Simulation summary

formula & space group & theory & enthalpy of formation [eV/atom] \\
\hline
YFeO3 (yttrium orthoferrite) & No. 194 & r2SCAN+rVV10 & -2.8 \\
Bi2UO6 (bismuth uranate) & No. 164 & r2SCAN+rVV10 & -2.2 \\